Calculated properties

According to hybrid DFT (HSE06), NbTaTi2 in Pmm2, no. 25 ((1,1) superlattice) has an average DOS within approximately ±0.4 eV of the Fermi level of 1.018 states/eV per atom.
According to r2SCAN+D3(BJ), In2AlGaSe6 in R3m (2 + 2 superlattice) has a density of 5.232 g/cm³, an avg. NN distance rNN of 2.488 angstrom, a lattice constant a of 3.919 angstrom, a unit cell dimension c of 114.6 angstrom, an average bond length from Ga to its 4 closest atoms of 2.452 angstrom and an average bond length from Al to its 4 closest atoms of 2.432 angstrom.
According to DFT (r2SCAN), Sr3CaCuAgSb2 in Pm (2 + 2 superlattice) has an atomic volume of 30 Å³/atom.
According to r2SCAN+D3(BJ), NbSeS in P3m1, no. 156 ((2,2) superlattice) has a calculated bandgap energy of 0.0 eV.
At the PET-OMat-S (machine-learned potential) level, Ag4SiGeS2Te4 in Cm, no. 8 ((1,1) superlattice) shows a Debye temperature from elastic constants of 147.5 K.
According to DFT (r2SCAN), NiCoIr2Cr2 in P-1, no. 2 ((2,2) superlattice) has an atomic volume of 12 Å³/atom.
According to vdW-DF2, Pb2Ba in P-3m1, no. 164 has a bulk modulus of 25 GPa.
According to DFT (PBEsol), FeCoC in P2/m (1 + 1 superlattice) has an atomic volume of 9 Å³/atom.
At the SOGGA level, Ca2CdZnS4 in Pmm2 shows a heat of formation of -1.2 eV atom⁻¹.
According to DFT (r2SCAN), PdNiSi in P4/nmm, no. 129 has an optical reflectivity at a wavelength of 589 nm of 54.81 %, a 589 nm refractive index of 2.819, an extinction coefficient at 589 nm of 3.220, a 193 nm refractive index of 1.665 and an extinction coefficient at 193 nm of 1.996.
At the PET-OMat-S (machine-learned potential) level, PdLaGe2Si in I4mm, no. 107 shows an elastic stiffness c44 of 48.64 GPa, a Poisson's ratio (Hill) of 0.302, a longitudinal sound speed in the polycrystalline material of 4.621 km/s, a transverse sound velocity vt of the polycrystalline aggregate of 2.462 km/s and a Debye temperature from elastic constants of 302.8 K.
According to PET-OMat-S (machine-learned potential), ZnMnSr2O2Se2 in P3m1, no. 156 has a GH of 25.50 GPa, a Young's modulus (Voigt–Reuss–Hill average) of 66.18 GPa, an elastic stiffness c11 of 93.06 GPa, an elastic stiffness c12 of 42.01 GPa, an elastic stiffness c13 of 36.65 GPa and an elastic stiffness c33 of 76.91 GPa.
At the SevenNet-0 (machine-learned potential) level, Ir2Ru4Zr3Hf3 in P4/mmm, no. 123 ((1,1) superlattice) shows a GH of 19.46 GPa, a Young's modulus (Voigt–Reuss–Hill average) of 56.48 GPa, an elastic stiffness c11 of 230.2 GPa, an elastic stiffness c12 of 160.6 GPa, an elastic stiffness c13 of 187.0 GPa and an elastic stiffness c33 of 200.5 GPa.
According to DFT (PBEsol), SnGeSe4 in P222_1, no. 17 ((2,2) superlattice) has a hole effective mass mh* harmonically averaged over directions of 0.372 m₀, a GH of 8.47 GPa, a Young's modulus (Voigt–Reuss–Hill average) of 21.46 GPa, a median ħω of optical transitions of 4.201 eV, a Poisson's ratio (Hill) of 0.268 and a longitudinal sound speed in the polycrystalline material of 2.334 km/s.
According to PET-OMat-S (machine-learned potential), MoCo3Pt4 in I4/mmm has a GH of 102.7 GPa, a Young's modulus (Voigt–Reuss–Hill average) of 260.5 GPa, an elastic stiffness c11 of 286.8 GPa, an elastic stiffness c12 of 159.3 GPa, an elastic stiffness c13 of 133.1 GPa and an elastic stiffness c33 of 267.4 GPa.
According to DFT (LDA), InScK2O4 in P-3m1, no. 164 ((1,1) superlattice) has a CBM effective mass of 0.48 m₀.
At the PET-MAD-S 1.6 (machine-learned potential) level, SnAlTi6 in P-3m1, no. 164 ((2,2) superlattice) shows a bulk modulus of 110 GPa.
At the DFT (r2SCAN) level, Ni4TiZr in Cmmm, no. 65 shows a heat of formation of -0.3 eV atom⁻¹.
At the mBEEF level, In2Cu2Au2NiCo in P-4m2, no. 115 ((1,1) superlattice) (remark: not the ground state; doubtful: it includes the strain energy of another functional's geometry) shows a heat of formation of -0.1 eV atom⁻¹.
At the r2SCAN+D3(BJ) level, InAlGa2Se2S2 in P3m1, no. 156 ((1,1) superlattice) (remark: doubtful) shows a CBM effective mass of 0.47 m₀.
At the MS-PBEl level, Ti2Ir2SiGe in P-6m2 shows an average DOS within approximately ±0.4 eV of the Fermi level of 0.632 states/eV per atom.
At the DFT (PBEsol) level, InTlHf2Sc4 in P4/mmm, no. 123 ((1,1) superlattice) shows a heat of formation of -0.2 eV atom⁻¹.
At the MACE-MPA-0+D3(BJ) (machine-learned potential) level, CaIrO3-type MgGeO3 shows a heat of formation of -2.3 eV atom⁻¹. In the lab, MgGeO3 (phase not stated) shows a formation enthalpy of -1208.3 kJ/mol, or -2.5046 eV/atom (298 K).
At the hybrid DFT (HSE06) level, HfZrO4 in Pm (3 + 3 superlattice) shows an atomic volume of 11 Å³/atom.